Relaxed structures from a DFT study of these cases:
- La on Al's site with added H near the interface of amorphous Al2O3 on amorphous InGaZnO4
- La on Al's site near the interface of amorphous Al2O3 on amorphous InGaZnO4

They can include metastable forms and reference structures, such as a clean host or a free molecule. Learned potentials proposed many of the starting structures, and made any amorphous part.

A periodic cell (Al51Ga20HIn20LaO158Zn20, charge +1), relaxed in HSE06:
271
Lattice="11 0 0 0 11 0 0 0 25.6374" pbc="T T T"
O 7.584 9.476 0.232
O 0.261 9.917 0.225
Ga 8.295 3.754 0.318
In 2.583 3.966 0.504
O 5.688 7.191 0.609
Zn 6.931 0.239 0.687
Zn 3.553 0.56 0.691
Ga 5.688 5.316 1.066
O 8.992 5.325 1.065
In 3.583 7.534 1.059
O 1.401 7.725 1.11
In 9.416 9.095 1.056
O 5.861 3.235 1.181
In 10.963 6.143 1.154
O 3.838 5.409 1.301
O 3.07 2.224 1.64
O 9.075 2.676 1.617
Zn 10.982 2.889 1.628
O 3.348 9.82 1.586
O 0.387 0.961 1.738
Zn 1.47 9.667 1.808
O 0.927 4.469 2.17
O 5.813 0.301 2.338
O 9.661 7.538 2.494
O 8.797 10.579 2.501
Ga 5.811 2.12 2.575
O 6.388 5.584 2.841
Zn 8.44 5.814 2.909
Ga 10.364 0.306 3.104
O 4.334 7.722 3.053
Ga 2.854 2.033 3.435
Zn 8.856 2.855 3.524
O 0.405 9.731 3.458
In 4.286 9.9 3.462
O 1.074 6.71 3.654
O 7.157 2.075 3.833
O 4.604 2.689 3.879
Zn 4.988 4.707 3.943
Ga 10.765 7.974 3.908
Ga 1.348 4.873 3.952
O 2.922 0.368 4.144
O 9.318 4.558 4.229
Zn 2.895 7.114 4.199
In 7.399 10.942 4.17
In 6.035 7.364 4.282
O 1.643 3.013 4.352
O 6.031 9.428 4.441
O 10.113 1.462 4.511
O 3.207 5.189 4.55
O 7.921 6.936 4.955
Zn 1.598 10.18 4.989
O 2.952 8.828 5.057
Ga 5.703 2.447 5.499
O 6.147 4.256 5.508
Zn 0.122 2.953 5.634
O 8.766 10.133 5.551
O 10.657 8.14 5.691
O 0.851 4.927 5.861
In 8.249 5.042 5.899
O 6.615 0.959 5.985
O 5.04 6.834 6.084
In 2.784 4.073 6.359
In 8.703 8.259 6.538
In 9.806 0.54 6.599
O 4.136 2.374 6.58
Zn 0.297 6.574 6.676
O 0.88 10.77 6.697
In 3.847 8.309 6.852
Zn 2.733 0.952 7.03
O 9.732 2.627 7.04
O 1.5 2.59 7.168
O 4.138 10.398 7.234
Zn 5.611 5.361 7.313
O 9.406 6.314 7.296
O 1.738 7.71 7.583
In 6.385 10.819 7.637
O 7.435 4.43 7.714
O 7.017 8.809 7.658
Ga 0.863 9.341 7.891
O 3.947 4.513 8.062
O 8.43 0.449 8.252
In 8.056 2.575 8.466
O 10.147 9.074 8.491
Ga 4.345 2.705 8.566
O 6.045 1.974 8.698
In 0.189 3.063 8.727
Zn 8.531 5.531 8.912
O 4.139 8.308 8.936
O 3.301 1.158 9.033
Ga 3.861 10.22 9.125
O 5.881 6.053 9.22
O 0.011 1.086 9.304
In 6.223 8.108 9.429
O 1.966 9.777 9.379
O 9.408 3.866 9.619
Zn 2.258 7.603 9.558
O 5.678 10.385 9.672
O 8.32 7.114 9.994
Ga 9.941 7.983 9.982
Zn 1.667 0.592 10.079
O 1.482 3.989 10.066
In 9.454 0.093 10.153
Ga 4.574 5.276 10.203
O 0.416 6.981 10.328
O 4.333 3.448 10.422
Zn 6.13 1.21 10.488
O 8.095 1.634 10.626
O 3.153 6.388 10.767
Ga 2.698 3.179 11.223
O 9.518 9.297 11.228
In 0.867 5.388 11.548
O 5.999 8.197 11.566
O 2.322 1.468 11.663
In 8.905 3.183 11.673
Zn 7.547 6.843 11.758
O 3.622 9.304 11.832
O 5.274 5.722 12.033
Ga 4.275 7.385 11.972
O 10.682 0.378 12.172
O 5.601 0.87 12.239
O 7.846 4.853 12.216
Zn 5.419 10.006 12.225
O 10.734 3.643 12.323
O 2.275 4.187 12.755
Ga 10.441 9.649 12.816
Ga 1.151 1.129 12.987
Al 6.328 4.789 13.062
O 0.817 8.434 13.191
O 5.379 3.381 13.387
O 8.191 7.612 13.381
Ga 2.615 9.185 13.357
O 0.159 5.751 13.631
O 3.379 7.387 13.556
Ga 6.203 1.777 13.67
O 8.067 2.078 13.683
Zn 3.737 4.189 13.945
Al 0.241 3.941 14.018
O 1.794 10.758 13.981
O 6.334 10.14 14.197
O 0.663 2.207 14.356
H 8.746 3.26 14.429
Ga 7.052 8.51 14.404
O 9.617 10.091 14.419
Al 0.796 7.173 14.463
O 6.765 5.305 14.666
O 9.511 3.682 14.937
In 9.417 1.069 14.961
La 8.934 6.043 14.989
O 3.183 9.2 15.228
O 5.505 1.454 15.423
O 4.057 5.625 15.403
Al 3.685 7.476 15.37
O 5.697 7.581 15.433
O 10.471 7.6 15.497
O 1.982 6.748 15.641
O 3.14 3.345 15.728
O 0.825 4.23 15.791
Al 2.036 10.426 15.763
Al 6.247 10.891 15.806
Al 9.836 9.132 15.923
Al 5.7 5.711 15.987
Al 1.353 2.472 16.104
Al 2.426 5.065 16.116
O 8.089 8.507 16.084
O 7.923 0.271 16.315
O 2.292 1.029 16.351
O 0.411 9.892 16.416
Al 4.64 2.676 16.46
O 10.53 1.878 16.612
O 5.694 4.068 16.841
Al 9.617 3.416 16.881
O 5.556 9.717 16.899
Al 6.587 8.174 17.028
O 8.869 5.005 17.191
O 7.978 2.726 17.354
O 6.661 6.335 17.421
O 3.912 7.599 17.35
Al 7.238 4.326 17.676
O 2.709 10.141 17.689
Al 7.894 1.078 17.898
O 2.46 5.191 17.866
Al 4.164 9.256 17.862
O 4.292 1.889 17.967
O 1.54 2.612 18.061
Al 0.927 9.592 18.109
Al 2.628 1.038 18.198
Al 2.689 6.852 18.396
O 1.338 7.939 18.53
O 10.313 3.477 18.578
O 10.187 9.098 18.641
O 6.463 0.475 18.69
Al 10.905 1.768 18.731
Al 1.152 4.288 18.743
O 9.34 0.8 18.843
O 6.83 8.458 18.764
O 0.904 0.221 18.868
O 0.106 5.719 18.888
Al 9.443 5.033 19.247
Al 7.221 6.728 19.197
Al 10.682 7.419 19.283
O 7.459 4.716 19.389
O 8.951 6.797 19.363
Al 5.105 1.461 19.526
O 4.557 9.294 19.638
Al 9.474 10.279 19.734
Al 6.376 9.914 19.843
O 3.339 0.842 19.921
O 3.428 6.715 19.992
O 1.885 4.24 20.403
O 5.927 6.356 20.361
O 0.487 1.916 20.487
O 5.977 2.765 20.479
O 7.981 10.179 20.56
Al 0.991 0.189 20.767
Al 6.139 4.593 20.826
Al 4.845 7.733 20.769
O 5.556 0.309 20.917
O 2.05 9.734 20.857
O 9.781 4.691 20.971
O 0.126 7.442 21.003
Al 3.752 10.407 20.992
Al 2.953 5.469 21.133
O 10.451 10.385 21.135
Al 1.312 2.991 21.54
O 6.212 8.751 21.462
O 4.376 4.545 21.665
Al 6.602 1.634 21.846
Al 0.061 5.771 21.848
Al 1.651 8.164 21.795
O 3.622 8.285 22.006
O 1.831 6.29 22.209
Al 7.58 9.604 22.179
O 8.258 2.337 22.262
O 7.181 4.848 22.32
Al 8.862 4.195 22.412
O 2.7 2.446 22.54
O 1.011 0.467 22.566
O 0.454 3.991 22.666
O 3.859 10.922 22.787
Al 4.153 3.348 22.948
Al 10.604 10.245 22.914
O 6.987 0.099 23.028
O 9.058 9.075 23.013
O 5.608 2.37 23.148
O 9.78 5.938 23.103
Al 2.474 0.846 23.344
O 0.758 8.854 23.282
O 5.031 6.466 23.543
Al 4.159 7.937 23.634
Al 6.572 5.771 23.716
Al 9.283 7.46 23.78
Al 5.348 10.852 23.756
Al 8.704 1.733 23.883
O 9.99 0.537 24.193
O 9.311 3.545 24.203
O 7.58 7.171 24.189
O 5.381 9.14 24.242
Al 0.093 3.938 24.352
O 4.073 3.483 24.703
O 2.839 8.068 24.757
O 2.14 0.536 24.995
Al 5.722 2.648 25.041
Al 1.047 8.396 25.014
O 6.687 4.621 25.102
O 5.199 0.819 25.244
O 7.505 1.963 25.187
O 1.007 5.138 25.224
O 10.274 7.665 25.233
Al 6.569 8.233 25.195
O 0.566 2.571 25.342
Al 0.431 0.75 25.512

A periodic cell (Al51Ga20HIn20LaO158Zn20, charge +1), relaxed in HSE06:
271
Lattice="11 0 0 0 11 0 0 0 25.6374" pbc="T T T"
O 7.568 9.481 0.235
O 0.26 9.93 0.235
Ga 8.295 3.761 0.309
In 2.575 3.97 0.495
Zn 6.919 0.249 0.668
Zn 3.544 0.567 0.686
O 5.688 7.21 0.65
In 9.403 9.1 1.047
Ga 5.679 5.324 1.059
O 8.976 5.333 1.077
In 10.945 6.152 1.142
In 3.57 7.533 1.066
O 1.389 7.73 1.123
O 5.841 3.24 1.177
O 3.83 5.41 1.303
O 3.072 2.231 1.648
O 9.078 2.686 1.613
Zn 10.986 2.91 1.627
O 3.34 9.841 1.607
O 0.397 0.979 1.739
Zn 1.463 9.667 1.817
O 0.913 4.502 2.182
O 5.826 0.308 2.351
O 9.657 7.55 2.506
O 8.801 10.588 2.487
Ga 5.797 2.13 2.571
O 6.369 5.581 2.845
Zn 8.434 5.821 2.919
Ga 10.369 0.308 3.088
O 4.279 7.729 3.07
Ga 2.84 2.03 3.438
Zn 8.851 2.864 3.512
O 0.411 9.74 3.484
In 4.266 9.904 3.485
O 1.073 6.734 3.715
O 7.143 2.102 3.837
O 4.593 2.686 3.892
Zn 4.976 4.693 3.935
Ga 10.753 7.991 3.925
Ga 1.347 4.896 3.964
In 7.375 10.942 4.128
O 2.912 0.377 4.183
O 9.324 4.557 4.242
O 1.635 3.035 4.335
Zn 2.886 7.133 4.272
In 5.992 7.349 4.257
O 6.027 9.409 4.426
O 10.111 1.461 4.495
O 3.211 5.196 4.574
O 7.879 6.903 4.936
Zn 1.594 10.176 5.034
O 2.966 8.844 5.136
Ga 5.725 2.442 5.488
O 6.148 4.262 5.517
O 8.739 10.115 5.502
Zn 0.135 2.958 5.611
O 10.6 8.135 5.715
O 0.863 4.937 5.905
In 8.25 5.022 5.909
O 6.601 0.928 5.961
O 5.033 6.862 6.1
In 2.807 4.077 6.374
In 9.795 0.535 6.527
In 8.612 8.241 6.458
O 4.178 2.384 6.612
Zn 0.268 6.585 6.704
O 0.818 10.731 6.724
In 3.849 8.312 6.936
O 9.763 2.624 7.006
Zn 2.773 0.944 7.085
O 1.544 2.549 7.116
Zn 5.632 5.376 7.284
O 9.35 6.354 7.316
O 4.181 10.402 7.311
O 1.68 7.75 7.635
O 7.449 4.406 7.735
O 7.055 8.823 7.727
In 6.396 10.825 7.655
Ga 0.797 9.376 7.99
O 3.982 4.529 8.08
O 8.456 0.424 8.194
In 8.121 2.543 8.425
Ga 4.407 2.683 8.568
O 6.107 1.905 8.671
In 0.272 3.021 8.693
O 10.157 9.127 8.829
Zn 8.519 5.559 8.925
O 4.196 8.322 9.021
O 3.328 1.155 9.09
O 5.912 6.102 9.18
Ga 3.87 10.223 9.205
O 0.041 1.059 9.255
O 1.973 9.788 9.411
In 6.306 8.116 9.524
O 9.472 3.861 9.556
Zn 2.143 7.64 9.597
O 5.726 10.344 9.802
O 1.571 3.889 10.049
Ga 4.549 5.296 10.092
In 9.523 10.942 10.077
Zn 1.628 0.572 10.207
O 8.232 7.019 10.214
Ga 9.886 7.896 10.246
O 4.474 3.447 10.366
O 0.361 6.858 10.37
Zn 6.249 1.291 10.509
O 8.204 1.54 10.605
O 3.111 6.398 10.679
Ga 2.86 3.132 11.205
In 9.155 3.088 11.518
O 9.445 9.227 11.479
In 1.03 5.297 11.578
O 2.409 1.471 11.733
O 3.5 9.34 11.695
Zn 7.237 6.171 11.835
O 10.874 0.38 11.942
O 5.292 5.814 11.88
Ga 4.201 7.431 11.865
O 5.927 8.348 11.935
Zn 5.222 10.197 11.967
O 5.341 1.047 12.123
O 10.917 3.511 12.361
O 8.063 4.545 12.409
O 2.64 4.311 12.604
H 8.526 8.14 12.683
Ga 10.634 9.791 12.86
Ga 1.138 1.276 12.998
O 0.92 8.428 12.97
O 8.056 7.518 13.275
Ga 2.611 9.252 13.304
Zn 4.336 4.798 13.397
O 3.415 7.43 13.493
O 0.168 5.71 13.58
Ga 5.937 1.698 13.669
O 7.829 2.062 13.716
O 5.705 3.494 13.733
Ga 6.508 8.426 13.808
Al 7.47 3.873 13.933
O 1.653 10.765 13.945
Al 10.982 3.968 14.136
O 6.311 10.202 14.101
Al 0.852 7.178 14.26
O 9.687 10.353 14.347
O 0.549 2.232 14.409
O 7.062 5.312 14.854
In 9.319 1.301 14.977
O 9.317 3.77 14.952
O 10.536 7.887 15.109
O 3.147 9.226 15.152
O 4.12 5.651 15.303
Al 3.665 7.481 15.332
O 5.738 7.598 15.29
O 5.37 1.375 15.434
La 9.015 6.305 15.43
O 1.97 6.719 15.505
Al 6.26 10.87 15.74
O 3.046 3.357 15.764
O 0.711 4.267 15.846
Al 9.845 9.319 15.794
Al 1.996 10.441 15.751
Al 5.752 5.713 15.94
Al 2.444 5.036 15.995
Al 1.358 2.516 16.122
O 8.291 8.532 16.204
O 7.905 0.304 16.285
O 2.259 1.037 16.331
Al 4.567 2.714 16.41
O 0.398 9.933 16.448
O 10.508 1.914 16.653
O 5.674 4.091 16.837
O 5.578 9.693 16.83
Al 9.636 3.467 16.879
Al 6.712 8.255 16.948
O 7.976 2.742 17.346
O 8.873 5.017 17.343
O 3.883 7.616 17.265
O 6.689 6.419 17.359
Al 7.207 4.301 17.7
O 2.727 10.147 17.662
O 2.434 5.224 17.773
Al 4.189 9.257 17.821
Al 7.888 1.085 17.881
O 4.282 1.921 17.946
O 1.538 2.623 18.067
Al 0.926 9.61 18.125
Al 2.628 1.056 18.175
Al 2.681 6.859 18.34
O 1.338 7.947 18.503
O 10.327 3.502 18.6
O 6.452 0.486 18.674
Al 10.903 1.787 18.716
Al 1.15 4.318 18.695
O 6.828 8.504 18.732
O 10.227 9.123 18.728
O 9.33 0.815 18.841
O 0.918 0.241 18.873
O 0.101 5.755 18.889
Al 9.441 5.056 19.25
Al 7.205 6.777 19.171
Al 10.681 7.45 19.31
O 7.402 4.745 19.393
O 8.937 6.823 19.375
Al 5.096 1.49 19.497
O 4.551 9.312 19.613
Al 6.374 9.939 19.825
Al 9.469 10.31 19.752
O 3.338 0.869 19.902
O 3.421 6.732 19.942
O 5.916 6.4 20.349
O 1.886 4.265 20.367
O 0.478 1.928 20.492
O 5.959 2.788 20.474
O 7.969 10.207 20.565
Al 4.825 7.765 20.738
Al 0.982 0.208 20.771
Al 6.123 4.628 20.812
O 5.546 0.333 20.903
O 2.054 9.754 20.867
O 9.764 4.715 20.977
O 0.12 7.459 21.026
Al 3.754 10.45 20.964
Al 2.945 5.497 21.096
O 10.436 10.424 21.158
Al 1.318 3.019 21.509
O 6.19 8.78 21.457
O 4.369 4.585 21.658
Al 6.582 1.655 21.833
Al 1.651 8.177 21.799
Al 0.057 5.783 21.852
O 3.611 8.256 22.005
O 1.832 6.296 22.198
Al 7.567 9.621 22.174
O 8.242 2.353 22.261
O 7.167 4.869 22.317
Al 8.844 4.204 22.405
O 2.701 2.464 22.521
O 1.009 0.476 22.578
O 0.461 4.006 22.654
O 3.856 10.931 22.777
Al 4.146 3.378 22.935
Al 10.601 10.261 22.922
O 6.976 0.116 23.03
O 9.044 9.088 23.017
O 5.599 2.395 23.144
O 9.782 5.947 23.118
Al 2.477 0.866 23.334
O 0.752 8.864 23.291
O 5.021 6.464 23.614
Al 4.146 7.934 23.636
Al 6.569 5.777 23.721
Al 5.339 10.852 23.749
Al 9.275 7.473 23.776
Al 8.69 1.738 23.875
O 9.983 0.551 24.204
O 9.307 3.551 24.201
O 7.575 7.177 24.2
O 5.367 9.143 24.244
Al 0.091 3.95 24.337
O 4.061 3.493 24.697
O 2.832 8.081 24.769
O 2.141 0.556 24.99
Al 5.71 2.656 25.032
Al 1.041 8.41 25.019
O 6.687 4.628 25.108
O 5.192 0.824 25.24
O 7.497 1.974 25.187
O 0.999 5.149 25.223
O 10.263 7.679 25.238
Al 6.552 8.234 25.2
O 0.569 2.59 25.344
Al 0.432 0.765 25.507

A periodic cell (Al52Ga20In20O158Zn20), relaxed in r2SCAN:
270
Lattice="11 0 0 0 11 0 0 0 25.6374" pbc="T T T"
O 7.571 9.476 0.218
O 0.277 9.914 0.226
Ga 8.284 3.746 0.309
In 2.56 3.95 0.486
O 5.699 7.174 0.634
Zn 6.938 0.248 0.661
Zn 3.545 0.545 0.679
In 9.413 9.087 1.042
Ga 5.686 5.295 1.069
O 8.958 5.321 1.09
In 3.574 7.509 1.064
O 1.386 7.719 1.126
O 5.846 3.226 1.161
In 10.942 6.141 1.178
O 3.831 5.384 1.299
O 3.081 2.209 1.629
O 9.079 2.652 1.592
Zn 10.982 2.887 1.636
O 3.353 9.802 1.567
O 0.407 0.965 1.731
Zn 1.476 9.65 1.822
O 0.927 4.461 2.176
O 5.826 0.277 2.333
O 9.652 7.54 2.521
O 8.806 10.593 2.452
Ga 5.81 2.11 2.557
O 6.395 5.547 2.849
Zn 8.448 5.81 2.955
Ga 10.378 0.295 3.084
O 4.32 7.692 3.064
Ga 2.852 2.026 3.425
Zn 8.865 2.872 3.497
O 0.415 9.726 3.478
In 4.294 9.876 3.455
O 1.063 6.71 3.673
O 7.178 2.074 3.794
O 4.606 2.678 3.87
Ga 10.753 7.979 3.948
Zn 5.002 4.688 3.973
Ga 1.346 4.871 3.962
O 2.916 0.351 4.113
In 7.393 10.909 4.111
O 9.379 4.539 4.244
Zn 2.883 7.114 4.227
In 6.044 7.31 4.281
O 1.649 3.008 4.358
O 6.039 9.377 4.446
O 10.125 1.464 4.478
O 3.219 5.192 4.547
O 7.956 6.883 4.946
Zn 1.619 10.193 5.015
O 2.972 8.832 5.074
Ga 5.725 2.417 5.479
O 6.2 4.215 5.504
O 8.795 10.067 5.458
Zn 0.126 2.967 5.64
O 10.686 8.131 5.744
O 6.586 0.879 5.9
O 0.864 4.923 5.884
In 8.292 4.986 5.944
O 5.096 6.817 6.129
In 2.8 4.051 6.368
In 9.806 0.539 6.482
In 8.699 8.227 6.542
O 4.15 2.325 6.558
Zn 0.319 6.556 6.731
O 0.873 10.751 6.718
In 3.894 8.314 6.869
O 9.717 2.636 6.999
Zn 2.732 0.949 7.095
O 1.491 2.535 7.154
O 9.424 6.306 7.346
O 4.124 10.422 7.285
Zn 5.666 5.404 7.411
O 1.785 7.699 7.59
In 6.374 10.814 7.619
O 7.049 8.791 7.705
O 7.437 4.465 7.774
Ga 0.884 9.315 7.912
O 4.015 4.507 8
O 8.444 0.417 8.114
In 8.091 2.577 8.486
Ga 4.45 2.728 8.502
O 6.1 1.882 8.603
O 10.188 9.095 8.622
In 0.209 3.048 8.764
Zn 8.567 5.55 9.017
O 4.222 8.309 8.954
O 3.349 1.218 9.128
Ga 3.907 10.223 9.196
O 10.999 1.091 9.437
O 6.018 6.048 9.359
O 2.019 9.772 9.377
In 6.309 8.128 9.54
O 9.427 3.837 9.613
Zn 2.416 7.571 9.552
O 5.732 10.38 9.706
O 1.709 3.889 9.918
In 9.394 10.945 9.947
Zn 1.663 0.528 10.106
O 8.491 7.165 10.151
Ga 10.146 7.997 10.172
O 0.623 6.962 10.301
O 4.615 3.382 10.369
Zn 6.128 1.224 10.498
O 8.099 1.52 10.544
Ga 4.828 5.228 10.484
O 3.354 6.393 10.796
Ga 2.92 2.963 11.037
O 9.932 9.465 11.327
In 1.272 5.341 11.445
O 2.248 1.393 11.693
O 6.128 8.241 11.679
In 8.921 2.975 11.782
O 3.645 9.322 11.839
Zn 7.698 6.696 11.864
O 10.813 3.618 12.123
O 7.792 4.677 12.086
Ga 4.399 7.419 12.062
O 5.426 0.937 12.221
O 5.441 5.778 12.235
Zn 5.439 10.039 12.332
O 2.736 4.162 12.396
O 10.352 0.793 12.801
Ga 10.627 9.886 13.044
Ga 1.082 1.416 13.081
Al 6.514 4.778 13.26
O 0.779 8.41 13.335
Ga 2.559 9.149 13.327
O 0.676 5.677 13.469
O 7.912 2.046 13.554
O 8.245 7.164 13.649
O 3.397 7.398 13.566
Ga 6.084 1.832 13.653
O 5.403 3.508 13.655
Al 0.014 4.1 13.792
O 1.497 10.759 13.89
Zn 3.662 4.257 13.978
O 6.37 10.006 14.157
O 1.039 2.752 14.297
Ga 7.15 8.37 14.425
Al 0.665 7.059 14.505
O 9.464 9.88 14.467
In 9.216 1.003 14.79
O 9.597 4.315 14.78
O 7.019 5.335 14.871
Al 8.777 5.897 15.171
O 3.143 9.287 15.153
O 5.358 1.386 15.366
O 4.026 5.667 15.426
O 10.152 7.159 15.415
Al 3.65 7.522 15.374
O 5.656 7.572 15.425
O 1.915 6.806 15.695
Al 1.894 10.408 15.696
Al 6.175 10.85 15.728
O 3.066 3.418 15.793
Al 9.758 8.838 15.885
Al 5.691 5.732 15.998
Al 1.289 2.558 16.096
O 7.803 0.31 16.241
O 10.438 2.003 16.221
Al 2.389 5.123 16.204
O 8.013 8.473 16.167
O 2.116 1.021 16.275
O 0.367 9.608 16.345
Al 4.597 2.692 16.418
O 0.723 4.298 16.434
Al 9.755 3.671 16.612
O 5.662 4.062 16.82
O 8.769 5.195 16.937
O 5.493 9.74 16.891
Al 6.494 8.179 17.044
O 8.038 2.816 17.186
O 3.86 7.681 17.335
O 6.52 6.365 17.492
Al 7.266 4.355 17.556
O 2.622 10.167 17.656
Al 7.87 1.187 17.777
O 4.211 1.865 17.908
O 2.558 5.248 17.945
Al 4.101 9.329 17.86
O 1.449 2.537 18.103
Al 0.855 9.566 18.087
Al 2.538 1.031 18.155
Al 2.694 6.912 18.424
O 10.204 3.509 18.485
Al 1.069 4.338 18.503
O 1.312 7.953 18.593
O 10.125 9.079 18.636
O 6.46 0.558 18.651
O 9.3 0.839 18.757
Al 10.833 1.835 18.802
O 6.805 8.497 18.775
O 0.799 0.199 18.859
O 0.034 5.745 18.855
Al 7.192 6.749 19.179
O 7.481 4.7 19.31
Al 9.413 5.02 19.293
Al 10.632 7.421 19.309
O 8.908 6.792 19.436
Al 5.063 1.491 19.469
O 4.529 9.334 19.626
Al 9.438 10.323 19.681
Al 6.36 9.973 19.796
O 3.277 0.851 19.895
O 3.437 6.769 20.009
O 1.804 4.274 20.315
O 5.949 2.782 20.444
O 5.931 6.361 20.371
O 0.403 1.908 20.527
O 7.952 10.247 20.544
Al 0.954 0.176 20.75
Al 6.129 4.595 20.775
Al 4.844 7.752 20.77
O 5.519 0.337 20.879
O 2.029 9.73 20.852
O 9.784 4.648 20.988
O 0.102 7.43 21.026
Al 3.725 10.431 20.971
Al 2.919 5.455 21.055
O 10.405 10.38 21.112
Al 1.297 3.031 21.473
O 6.198 8.771 21.462
O 4.347 4.548 21.616
Al 6.57 1.638 21.809
Al 1.65 8.153 21.784
Al 0.071 5.752 21.852
O 3.618 8.303 22.016
Al 7.574 9.618 22.149
O 8.236 2.325 22.247
O 1.845 6.282 22.191
O 7.165 4.838 22.292
Al 8.836 4.172 22.407
O 2.681 2.442 22.479
O 0.993 0.431 22.562
O 0.49 4.002 22.67
O 3.849 10.932 22.775
Al 4.125 3.359 22.907
Al 10.589 10.227 22.893
O 6.961 0.099 23.017
O 9.04 9.069 23.002
O 5.594 2.392 23.12
O 9.777 5.92 23.11
Al 2.457 0.857 23.315
O 0.742 8.833 23.279
O 5.01 6.441 23.562
Al 4.138 7.914 23.634
Al 6.561 5.756 23.694
Al 9.271 7.45 23.765
Al 5.329 10.826 23.753
Al 8.685 1.708 23.866
O 9.979 0.524 24.196
O 9.303 3.527 24.191
O 7.567 7.156 24.183
Al 0.083 3.949 24.343
O 5.354 9.121 24.259
O 4.043 3.475 24.674
O 2.82 8.043 24.76
O 2.142 0.551 24.978
Al 5.702 2.649 25.01
Al 1.036 8.383 25.012
O 6.681 4.6 25.078
O 5.187 0.816 25.232
O 7.49 1.95 25.176
O 0.98 5.161 25.226
O 10.254 7.659 25.234
Al 6.559 8.218 25.197
O 0.571 2.583 25.342
Al 0.433 0.749 25.501
